Calculated properties

| crystal | symmetry | system | functional | theoretical electronic band gap [eV] |
|---|---|---|---|---|
| VSi | P2_13 | - | hybrid DFT (HSE06) | 0.00 |
| NaIBr2 | P6_3/mmc | - | hybrid DFT (HSE06) | 2.36 |
| MgCd2Zn2O5 | R3m | +1% biaxial strain in the (10-10) plane | hybrid DFT (HSE06) | 1.74 |
| HgZn2CdSSe3 | Cm | (001) in-plane biaxial strain of +1.5% | DFT (r2SCAN) | 0.80 |
| Cu2PbCl6 | R3 | - | DFT (LDA) | 0.00 |
| ZrTe2 | R-3m | - | optB88-vdW | 0.00 |
| HfMnAu4 | P4/mmm | - | hybrid DFT (HSE06) | 0.00 |
| Sr3Sc2O6 | I4/mmm | (001) in-plane biaxial strain of +1.2% | hybrid DFT (HSE06) | 4.09 |